Simulation summary

GaN, defect pair of a Mn substitutional on Ga and a Sc substitutional on Ga, charge 0, spin 2, about Cs symmetry, nucleus: Sc with 4 N at 2.05 to 2.09 Å, part of the defect, 3.17 Å from the atom with the most spin by DD-PBE0 on HSE06 geometries (remark: transition-metal guests' couplings missed their lab check) => ⁴⁵Sc isotropic hfc constant 0.79 MHz, b(⁴⁵Sc) (where A_∥ = a + 2b) 0.56 MHz